barium magnesium fluoride (BaMgF4) in No. 63, +3% uniaxial strain parallel to [010] / HSE06+BSE / Eb (lowest direct exciton): 1.477 eV / excitation energy of the lowest-lying bright excitonic state: 7.758 eV / refractive index n at 589 nm with electron-hole interaction: 1.532 [experiment: unstrained BaMgF4 (Cmc21): refractive index 1.467 (at 532 nm, along c)]
In5AlN4P2 in P3m1, +1% uniaxial strain along [11-20] / r2SCAN / volume: 18 Å³ per atom
brucite-type H2FeO2 / rev-vdW-DF2 / crystallographic density Dx: 3.720 g/cm^3 / mean nearest-neighbour distance: 1.209 Å / unit cell dimension a: 3.167 Å / c-axis length: 4.619 Å / ⟨dNN⟩ (Fe site, 6-fold coordination): 2.130 Å [experiment: density 3.4 g/cm³ (C6 type), a = 3.258, c = 4.605 Å (hexagonal)]
ZrHf4Co in No. 123 / r2SCAN / volume: 20 Å³ per atom
BaSrInVO6 in No. 216 / r2SCAN / volume: 13 Å³ per atom
Mg4Zn3CdSe8 in C2, +3% uniaxial strain along [001] / HSE06 / effective mass of electrons: 0.17 m0
CSe2 in Cmce, at 3 GPa / vdW-DF2 (remark: doubtful: it includes the strain energy of another functional's geometry) / enthalpy relative to the P42/mnm phase: -41.17 meV per atom
CsRb2RhO4 in No. 119, -2% uniaxial strain parallel to [001] / HSE06 / largest atomic spin magnetic moment: 0.920 μ_B / E_strained − E_unstrained: 0.965 meV per atom / σ (uniaxial, tension positive): -0.610 GPa
MnFe5Ga4 in No. 123 / HSE06 (remark: doubtful: it relaxed to a cell whose proportions differ from the given one's by over 8%) / net magnetic moment μ: 1.9 Bohr magnetons per atom
Rb2AsGeH in No. 11, in the Rb2AsSnH lattice / PET-MAD-S 1.6 (machine-learned potential) / bulk elastic modulus: 12 GPa
alpha-nickel molybdate, (001)-plane biaxial strain: +2.4% / HISS / calculated band gap Eg: 4.9 eV [experiment: unstrained NiMoO4 (C2/m): band gap 2.2 eV]
Ge3S2Te4 in No. 156, (0001)-plane biaxial strain: +0.5% / r2SCAN+rVV10 / near-Fermi-level density of states (DOS, window half-width ≈ 0.2 eV): 0.600 states/eV per atom / E_strained − E_unstrained: 0.385 meV per atom / average in-plane stress (tensile positive): 0.480 GPa